Compound	Case	Method	Remark	Result
bare W(110)	reaction HfI4 → HfI3* + I* at a full inhibitor layer of butanethiol (bound by BuSH → C4H9S* + ½ H2; 6.1 per nm²), less one molecule per cell,, 1.48 nm² cell	r²SCAN+rVV10	the inhibitors move aside, over an unknown barrier; the reference layer relaxed to a lower form	Bader charge of the reacting Hf atom at the transition state 1.72 e; Bader charge of the reacting I atom at the transition state -0.36 e
a-HfO2 (6.7 OH/nm²)	reaction O-H* + HfCl4 → O-HfCl3* + HCl at a full inhibitor layer of 1,2,4-triazole (bound by triazole + OH* → C2H2N3* + H2O; 4.2 per nm²), less one molecule per cell,, 1.19 nm² cell	r²SCAN+rVV10	an unconfirmed saddle; one patch of a glass that a learned potential made	Bader charge of the reacting Hf atom at the transition state 2.47 e; Bader charge of the reacting Cl atom at the transition state -0.40 e
clean copper (111) surface	reaction HfCp2Me2 → HfC11H13* + CH3* (HfCp2Me2 = bis(cyclopentadienyl)dimethylhafnium) at a full inhibitor layer of acetic acid (bound by AcOH → C2H3O2* + ½ H2; 6.7 per nm²), less one molecule per cell,, 1.48 nm² cell	r²SCAN+rVV10	an unconfirmed saddle; the inhibitors move aside, over an unknown barrier	Bader charge of the reacting Hf atom at the transition state 2.18 e; Bader charge of the reacting C atom at the transition state -0.47 e
amorphous Si3N4 with 4.3 NH2 and 4.3 NH per 100 Å² of surface	reaction N-H* + Hf(NMe2)4 → N-Hf(NMe2)3* + HNMe2 (Hf(NMe2)4 = tetrakis(dimethylamido)hafnium) at a full inhibitor layer of pinacolborane (bound by HBpin + H* → BC6H12O2* + H2; 1.7 per nm²), 1.16 nm² cell	r²SCAN+rVV10	one patch of a glass that a learned potential made; the slab has a lower form	Bader charge of the reacting Hf atom at the transition state 2.49 e